[HSE06] γ′-GaNi₃: DOS within ~0.4 eV of EF = 0.258 states/eV per atom, spin polarization P close to the Fermi level = -7.99 %, maximum atom-resolved spin moment = 0.524 μB
[r2SCAN] strontium disilicide [P6₃/mmc]: DOS within ~0.4 eV of EF = 0.264 states/eV per atom, direction-averaged ωp = 4.162 eV, intraband plasma energy for polarisation parallel to the basal plane = 4.334 eV, intraband plasma energy for polarisation parallel to the c axis = 3.796 eV, bulk resistivity × MFP, directional mean = 22.62 10⁻¹⁶ Ω m², ab-plane ρ × λ = 21.23 10⁻¹⁶ Ω m²
[r2SCAN+D3(BJ)-ATM] Ta₂Y₅O₁₂ [C2/m] (remark: doubtful: a missing or small moment may come from starting with too little spin, or none): DOS within ~0.4 eV of EF = 0.066 states/eV per atom
[PBEsol] HfNb2O4 [I41/amd]: DOS within ~0.4 eV of EF = 0.304 states/eV per atom
[HSE12] Ag₃SbTe₄ [C2/m]: DOS within ~0.4 eV of EF = 0.332 states/eV per atom
[r2SCAN+D3(BJ)] Nb3SeTe8 [C2/m], +2.25% shear strain between [100] and [010]: DOS within ~0.4 eV of EF = 0.636 states/eV per atom, strain-induced change in total energy = 0.524 meV per atom, shear stress τ = 0.270 GPa
[SCAN] Fe₆WMoSi₄ [I4/mmm]: DOS within ~0.4 eV of EF = 0.468 states/eV per atom
[OFR2] In₅Mg₃Pd₄ [P-43m]: DOS within ~0.4 eV of EF = 0.443 states/eV per atom
[vdW-DF3-opt2] Mo₂W₈NbTa [Cm]: DOS within ~0.4 eV of EF = 0.454 states/eV per atom
[MS-PBEl] Ni3PdGa8 [Pm-3m] (remark: doubtful): DOS within ~0.4 eV of EF = 0.353 states/eV per atom
[r2SCAN] WNb3Se4Te4 [P3m1]: DOS within ~0.4 eV of EF = 0.620 states/eV per atom
[TM] Sn₂MoHfS₈ [C2/m], +1.5% biaxial strain parallel to (010): DOS within ~0.4 eV of EF = 0.453 states/eV per atom, strain-induced change in total energy = 2.240 meV per atom, ⟨σ∥⟩ (tension positive) = 1.366 GPa